Simulation summary

Calculations on a neutral Li-on-Cd antisite in Rb2LiCdF6 in Fm-3m (40-atom cell) with GGA-PBEsol (remark: doubtful: the average over energy may be far from the value at the Fermi level itself, and can even change the other way) yield a density of electronic states g(E) within roughly 0.4 eV on either side of the Fermi level of 0.929 states/eV per atom.

Calculations on Sr2Cu3S5 in Immm with v2-sregTM yield a density of electronic states g(E) within roughly 0.4 eV on either side of the Fermi level of 0.397 states/eV per atom.

Calculations on tetragonal Fe4Pt3Pd in P4/mmm, No. 123 with WC yield a density of electronic states g(E) within roughly 0.4 eV on either side of the Fermi level of 0.717 states/eV per atom, a spin polarization P close to the Fermi level of -43.08 % and a maximum local spin moment of 2.918 μB.

Calculations on orthorhombic Ag2Rh2Pt5 in Imm2, No. 44 with LDA yield a density of electronic states g(E) within roughly 0.4 eV on either side of the Fermi level of 1.430 states/eV per atom.

Calculations on Pt substituting for Co in tetragonal Ti3IrCo2 in P4/mmm, No. 123 (1 in 8) with r²SCAN (remark: doubtful: it relaxed to a cell whose proportions differ from the given one's by over 8%) yield a density of electronic states g(E) within roughly 0.4 eV on either side of the Fermi level of 0.749 states/eV per atom, a spin polarization P close to the Fermi level of 44.11 %, a net magnetic moment of the simulation cell (spin only) of 10.84 μB and a maximum local spin moment of 1.626 μB.

Calculations on a neutral Nb monovacancy in tetragonal TaNbSn in I4mm, No. 107 (27-atom cell) with HSE yield a density of electronic states g(E) within roughly 0.4 eV on either side of the Fermi level of 0.400 states/eV per atom.

Calculations on orthorhombic MgHfZnCd in Pmmm, No. 47 with GGA-PBEsol yield a density of electronic states g(E) within roughly 0.4 eV on either side of the Fermi level of 0.418 states/eV per atom and a formation energy referenced to the P4/mmm phases of MgHfZn2 and MgHfCd2 of 25.63 meV per atom.

With r2SCAN+rVV10, we obtain for Pd substituting for Ir (site 1 of 3) in La2ScIr4Sb3 in C222 (1 in 12) a density of electronic states g(E) within roughly 0.4 eV on either side of the Fermi level of 0.598 states/eV per atom.